1. La4MgCo (F-43m): r2SCAN nearest-neighbour La–Co distance 2.89 angstrom, Mg–Mg nearest-neighbor distance 3.11 angstrom, nearest-neighbour La–Mg distance 3.47 angstrom
2. InMnS7Y3 (P6_3): r2SCAN nearest-neighbour In–S distance 2.40 angstrom, nearest-neighbour Mn–S distance 2.50 angstrom, nearest-neighbour Y–S distance 2.73 angstrom
3. BiErK2Se4 (P2/m): r²SCAN+rVV10 nearest-neighbour Er–Se distance 2.86 angstrom, nearest-neighbour Bi–Se distance 2.94 angstrom, nearest-neighbour K–Se distance 3.24 angstrom
4. Ga3MnPt12 (P4/mmm): r2SCAN nearest-neighbour Pt–Ga distance 2.76 angstrom, Pt–Pt nearest-neighbor distance 2.76 angstrom, nearest-neighbour Mn–Pt distance 2.77 angstrom
5. CuNiSnS4 (Imma): r2SCAN nearest-neighbour Cu–S distance 2.28 angstrom, nearest-neighbour Ni–S distance 2.34 angstrom, nearest-neighbour Sn–S distance 2.52 angstrom
6. FrPd2Sb (Pmmn): r²SCAN+rVV10 nearest-neighbour Pd–Sb distance 2.65 angstrom, nearest-neighbour Fr–Pd distance 3.62 angstrom
7. Y3Hf3TaN8 (R-3m): r2SCAN nearest-neighbour Ta–N distance 2.13 angstrom, nearest-neighbour Hf–N distance 2.24 angstrom, nearest-neighbour Y–N distance 2.40 angstrom
8. Cs3MoReO8 (R3m): r2SCAN nearest-neighbour Re–O distance 1.72 angstrom, nearest-neighbour Mo–O distance 1.77 angstrom, nearest-neighbour Cs–O distance 3.00 angstrom
9. VNiRhGa (I-4m2): r2SCAN nearest-neighbour Ni–Ga distance 2.59 angstrom, nearest-neighbour V–Ni distance 2.59 angstrom, nearest-neighbour V–Rh distance 2.59 angstrom
10. Cu6RhF12 (R-3): r2SCAN nearest-neighbour Cu–F distance 1.95 angstrom, nearest-neighbour Rh–F distance 2.00 angstrom
11. Mg2FeGa3 (Cmcm): r2SCAN nearest-neighbour Fe–Ga distance 2.50 angstrom, nearest-neighbour Mg–Ga distance 2.85 angstrom
12. CaCsGaTe3 (Cmcm): r²SCAN+rVV10 nearest-neighbour Ga–Te distance 2.58 angstrom, nearest-neighbour Ca–Te distance 3.13 angstrom, nearest-neighbour Cs–Te distance 3.84 angstrom
13. PdS4Sn (P2/m): r²SCAN+rVV10 nearest-neighbour Pd–S distance 2.41 angstrom, nearest-neighbour Sn–S distance 2.55 angstrom
14. Ba2Sr6Au (Fm-3m): r2SCAN nearest-neighbour Sr–Au distance 3.11 angstrom, nearest-neighbour Ba–Sr distance 4.42 angstrom
15. MoPd2Rh (P4mm): r2SCAN nearest-neighbour Mo–Rh distance 2.64 angstrom, Pd–Pd nearest-neighbor distance 2.75 angstrom
16. Ag3Ga4 (C2/m): r2SCAN Ga–Ga nearest-neighbor distance 2.48 angstrom, nearest-neighbour Ag–Ga distance 2.62 angstrom
17. Ga7LaZn5 (Imm2): r2SCAN Ga–Ga nearest-neighbor distance 2.62 angstrom, Zn–Zn nearest-neighbor distance 2.64 angstrom, nearest-neighbour Zn–Ga distance 2.66 angstrom, nearest-neighbour La–Ga distance 3.17 angstrom
18. AuBiSb2 (C2/m): r²SCAN+rVV10 nearest-neighbour Au–Sb distance 2.73 angstrom, nearest-neighbour Au–Bi distance 3.02 angstrom
19. EuH5La (I4_1md): r2SCAN nearest-neighbour La–H distance 2.41 angstrom, nearest-neighbour Eu–H distance 2.42 angstrom, H–H nearest-neighbor distance 2.48 angstrom
20. AlRh2Sr2 (C2/c): r2SCAN nearest-neighbour Rh–Al distance 2.49 angstrom, nearest-neighbour Sr–Rh distance 3.11 angstrom
21. Cu5Mn2O10 (P-1): r²SCAN+U nearest-neighbour Mn–O distance 1.64 angstrom, nearest-neighbour Cu–O distance 1.87 angstrom
22. B4NiSc (Pbam): r2SCAN B–B nearest-neighbor distance 1.71 angstrom, nearest-neighbour Ni–B distance 2.15 angstrom, nearest-neighbour Sc–B distance 2.47 angstrom
23. CuO8P2Ti (P2_1/m): r²SCAN+U nearest-neighbour P–O distance 1.50 angstrom, nearest-neighbour Cu–O distance 1.87 angstrom, nearest-neighbour Ti–O distance 1.90 angstrom
24. Tl4Pm3ErS8 (R-3m): r²SCAN+rVV10 nearest-neighbour Er–S distance 2.74 angstrom, nearest-neighbour Pm–S distance 2.81 angstrom, nearest-neighbour Tl–S distance 3.21 angstrom
25. BiC2GaTi4 (P-6m2): r2SCAN nearest-neighbour Ti–C distance 2.13 angstrom, nearest-neighbour Ti–Ga distance 2.84 angstrom, nearest-neighbour Ti–Bi distance 3.00 angstrom
26. Y5Pd2Au (I4/mcm): r2SCAN Pd–Pd nearest-neighbor distance 2.90 angstrom, nearest-neighbour Y–Pd distance 2.95 angstrom, nearest-neighbour Y–Au distance 3.22 angstrom
27. Mo6Ti (R-3m): r2SCAN Mo–Mo nearest-neighbor distance 2.68 angstrom, nearest-neighbour Ti–Mo distance 2.73 angstrom
28. Hf2Mn7 (C2/m): r2SCAN Mn–Mn nearest-neighbor distance 2.47 angstrom, nearest-neighbour Hf–Mn distance 2.91 angstrom
29. C2GeInTa4 (P-6m2): r2SCAN nearest-neighbour Ta–C distance 2.18 angstrom, nearest-neighbour Ta–Ge distance 2.69 angstrom, nearest-neighbour Ta–In distance 3.01 angstrom
30. CaPd3Sb2 (C2/m): r2SCAN nearest-neighbour Pd–Sb distance 2.60 angstrom, nearest-neighbour Ca–Pd distance 3.15 angstrom
31. Yb3Zn11 (Immm): r2SCAN Zn–Zn nearest-neighbor distance 2.50 angstrom, nearest-neighbour Yb–Zn distance 3.00 angstrom
32. Y2MgPt2 (P4/mbm): r2SCAN nearest-neighbour Y–Pt distance 2.86 angstrom, nearest-neighbour Mg–Pt distance 2.95 angstrom